{"compound": "LuY intermetallic", "space_group": "R-3m, #166", "system": "(10-10)-oriented surface, 6.0 Å thick", "method": "DFT (PBEsol)", "density of states within about 0.2 eV of the Fermi level [states/eV per atom]": 2.392}
{"compound": "ordered Cr₂Ga₀.₅Al₀.₅C", "space_group": "P-6m2, #187", "system": "Cd_Al, 1 of 4 replaced", "method": "LAK", "remark": "doubtful: it includes the strain energy of another functional's geometry", "substitution energy [eV]": 1.66}
{"compound": "C15 YIr2", "space_group": "Fd-3m", "system": "neutral Ir vacancy, 24-atom cell", "method": "DFT-LDA", "density of states within about 0.4 eV of the Fermi level [states/eV per atom]": 0.729}
{"compound": "W5Mo", "space_group": "Cmmm", "method": "DFT (PBE)", "volume [Å³/atom]": 16.1}
{"compound": "ordered Mg₀.₅Zn₀.₅Te", "space_group": "P3m1, #156", "method": "AM05", "volume [Å³/atom]": 30.9}
{"compound": "Bi₃SbTe₆", "system": "V_Bi[0] (site 1 of 3) in a sheet, 20 atoms/cell", "method": "DFT-LDA", "remark": "doubtful", "net spin moment of the cell [μB]": 0.333, "largest spin moment on one atom [μB]": 0.134}
{"compound": "ordered Cd₀.₄Hg₀.₂Zn₀.₄S", "space_group": "R3m, #160", "method": "DFT (PBEsol)", "energy of formation [eV/atom]": -0.60}
{"compound": "InGaAlP₃ (indium gallium aluminum phosphide)", "space_group": "P3m1, #156", "method": "B3LYP", "calculated widest gap near the Fermi level [eV]": 2.368, "calculated gap between filled and empty levels [eV]": 2.368}
{"compound": "SnCd₂Se₂Te(11-20) slab", "space_group": "P-3m1, #164", "system": "6.3 Å thick", "method": "PBE+D3", "remark": "doubtful: it includes the strain energy of another functional's geometry", "surface energy [J/m2]": 0.76}
{"compound": "Ta₃AlCN₃", "space_group": "Pmm2, #25", "method": "MACE-MPA-0 (machine-learned potential)", "highest zone-centre vibration of the computed cell [cm⁻¹]": 550.1}
{"compound": "ordered MgSn₀.₅Si₀.₅N₂", "space_group": "I-4, #82", "system": "Si_Mg[0] (site 2 of 2), 40 atoms/cell", "method": "DFT (PBEsol)", "calculated widest gap near the Fermi level [eV]": 1.706, "calculated gap between filled and empty levels [eV]": 0.000}
{"compound": "NiAg₂Al₅ intermetallic", "space_group": "Pmm2, #25", "system": "(110)-oriented surface, 11.6 Å thick", "method": "DFT (PBEsol)", "work function [eV]": 4.32}
{"compound": "Co₂AgCu intermetallic", "space_group": "Cm, #8", "system": "(010)-oriented surface, 5.2 Å thick", "method": "vdW-DF-cx", "remark": "doubtful: it includes the strain energy of another functional's geometry", "surface energy [J/m2]": 2.20}
{"compound": "Sb₂Y₃Al₃N₈", "space_group": "Pm, #6", "method": "DFT (PBE)", "density [g/cm³]": 5.018, "mean distance to the nearest neighbour [Å]": 2.023, "lattice constant a [Å]": 6.124, "lattice constant b [Å]": 3.419, "lattice constant c [Å]": 11.12, "β of the conventional cell [°]": 90.48}
{"compound": "MgHg3SO3", "space_group": "P3m1", "method": "DFT (PBEsol)", "remark": "doubtful: the cell and its end members may not have kept one structure", "energy of mixing from MgHg3O4 and MgHg3S4 in the P3m1 structure [meV/atom]": 139.8}
{"compound": "CsLuS₂ (cesium lutetium sulfide)", "space_group": "R-3m, #166", "method": "r2SCAN meta-GGA", "volume [Å³/atom]": 27.8}
{"compound": "TiNbC", "space_group": "P3m1", "method": "DFT (PBEsol)", "lattice constant a [Å]": 3.057, "lattice constant c [Å]": 4.896, "density [g/cm³]": 6.402, "mean distance to the nearest neighbour [Å]": 2.134, "shortest distance between two atoms [Å]": 2.116}
{"compound": "ordered Mg₀.₃₇₅Zn₀.₆₂₅O", "space_group": "Cm, #8", "system": "V_O[0] (site 4 of 6), 32 atoms/cell", "method": "r2SCAN meta-GGA", "mean outward shift of the defect site's first shell of neighbours [Å]": -0.186, "largest shift of a host atom [Å]": 0.221}
{"compound": "ordered LiCl₀.₇₅Br₀.₂₅", "space_group": "R-3m, #166", "method": "DFT (PBE)", "mean electron mass [m_e]": 0.45}
{"compound": "NiPt intermetallic", "space_group": "C2/m, #12", "system": "(100)-oriented surface, 4.4 Å thick", "method": "DFT (PBEsol)", "calculated band gap [eV]": 0.00, "experiment": "bulk Pt0.5Ni0.5 (alloy, disordered fcc, Fm-3m): band gap 0 eV (a metal, no gap)"}
{"compound": "Ge₂SbGaTe₅", "space_group": "P3m1, #156", "system": "Si_Sb, 1 of 4 replaced", "method": "rev-vdW-DF2", "density of states within about 0.4 eV of the Fermi level [states/eV per atom]": 0.353}
{"compound": "ordered In₀.₇₅Ga₀.₂₅P₀.₅As₀.₅", "space_group": "R3m, #160", "system": "Si_As (next to 3 Ga and 1 In), 1 of 8 replaced", "method": "DFT (PBE)", "calculated gap between filled and empty levels [eV]": 0.000}
{"compound": "ordered Ge₀.₅Si₀.₅O₂(100) slab", "space_group": "P-42₁m, #113", "system": "4.4 Å thick", "method": "PET-OMat-S+D3(BJ) (machine-learned potential)", "surface energy [J/m2]": 0.64}
{"compound": "TiNbN2", "space_group": "P-6m2", "method": "DFT (PBE)", "bulk modulus [GPa]": 274}
{"compound": "Pb2Cd2Se3S", "space_group": "I4/mmm", "method": "MACE-MPA-0 (machine-learned potential)", "remark": "doubtful: the cell and its end members may not have kept one structure", "energy of mixing from PbCdS2 and PbCdSe2 in the P4/mmm structure [meV/atom]": -8.679}
{"compound": "SnBiSbTe4", "system": "neutral Te vacancy (next to 3 Bi and 3 Sn) in a sheet, 28-atom cell", "method": "DFT (PBE)", "calculated gap between filled and empty levels [eV]": 0.146}
{"compound": "zinc-blende magnesium selenide(110) slab", "system": "6.3 Å thick", "method": "rSCAN", "surface energy [J/m2]": 0.56}
{"compound": "ordered Sc₀.₇₅In₀.₂₅N", "space_group": "P4/mmm, #123", "method": "HSE06+D3(BJ)-ATM", "calculated smallest direct gap [eV]": 1.389}
{"compound": "calcite-type cobalt carbonate", "method": "DFT (PBEsol)", "largest spin moment on one atom [μB]": 2.503}
{"compound": "SiO2", "space_group": "I41/amd", "system": "N substituting for O, 25% N", "method": "PBE+D4", "net spin moment of the cell [μB]": 1, "largest spin moment on one atom [μB]": 0.908}
{"compound": "zircon (ZrSiO₄)", "system": "N_O, 1 of 24 replaced", "method": "HSE06@PBE", "calculated widest gap near the Fermi level [eV]": 3.260, "calculated gap between filled and empty levels [eV]": 2.352, "net spin moment of the cell [μB]": 1, "largest spin moment on one atom [μB]": 0.273, "experiment": "undoped ZrSiO4 (body-centred tetragonal, I41/amd): band gap 6.5 eV (approximate experimental value)"}
{"compound": "molybdenum disulfide", "system": "V_Mo[0] in a sheet, 36 atoms/cell", "method": "DFT (PBE)", "ionization energy [eV]": 5.68}